When SeTa2Te2 in C2/m, #12 is calculated with r2SCAN+rVV10, the resistivity times mean free path along worst axis is 243 ×10⁻¹⁶ Ω m². We ran HSE06 on Co2Mn3O8 in Pmn21, #31 and found that its computed least direct gap is 2.43 eV. When Ba2CuO2Se2Zn in P3m1, #156 is calculated with r²SCAN, the spin polarisation of current is -58 %. We ran r²SCAN on AgNi2Se3 in P-3m1 and found that its states at the Fermi level per eV per atom of its element (Ag 4d) is 0.024, its states at the Fermi level per eV per atom of its element (Ni 3d) is 0.099 and its states at the Fermi level per eV per atom of its element (Se 4p) is 0.094. When O3PrV in P21/c, #14 is calculated with r2SCAN+U, the mean Bader basin volume (Pr) is 16.4 Å³, the mean Bader basin volume (V) is 7.6 Å³ and the mean Bader basin volume (O) is 12.1 Å³. When Mg14SnZr in Amm2, #38 is calculated with r²SCAN, the computed band gap is 0.00 eV. When VFeRu in P-3m1 is calculated with r²SCAN, the volume is 13.0 Å³/atom. When Ac3Ce2N6U in C2/m, #12 is calculated with r²SCAN, the mean Bader basin volume (Ce) is 18.6 Å³, the mean Bader basin volume (Ac) is 24.0 Å³, the mean Bader basin volume (U) is 16.5 Å³ and the mean Bader basin volume (N) is 14.9 Å³. When Ni2SiZn in P4/mmm, #123 is calculated with r²SCAN, the permittivity at 633 nm (ε1) is -3.2 and the permittivity at 633 nm (ε2) is 8.9. We ran r²SCAN on CoCr4MgO8 in I-4m2, #119 and found that its mean spins with what they induce (Co) is 2.89 μB and its mean spins with what they induce (Cr) is 2.91 μB. We ran r2SCAN+rVV10 shifted to the HSE06 gap on K2S3V in P-1, #2 and found that its refractive index at 589 nm (at 9° from a) is 2.13, its refractive index at 589 nm (nearly perpendicular to the ac plane) is 2.34 and its refractive index at 589 nm (at 28° from c) is 2.68. When YSc5Au6 in Immm is calculated with r²SCAN, the wavelength (dip in reflectance) is 490 nm and the reflectance (dip in reflectance) is 25 %. When AgO3Te in P21/c, #14 is calculated with r²SCAN, the nearest neighbours (Te–O) is 1.85 Å and the nearest neighbours (Ag–O) is 2.36 Å. When AlEuH6Na in F-43m, #216 is calculated with r²SCAN, the volume is 10.8 Å³/atom. When Ni3O16P4V in Pm, #6 is calculated with r2SCAN+U, the mean Bader charge (Ni) is 1.48 e, the mean Bader charge (V) is 2.39 e, the mean Bader charge (P) is 3.86 e and the mean Bader charge (O) is -1.39 e. We ran r²SCAN on Hf2MgNSc in P4/mmm, #123 and found that its resistivity times mean free path along worst axis is 15.4 ×10⁻¹⁶ Ω m².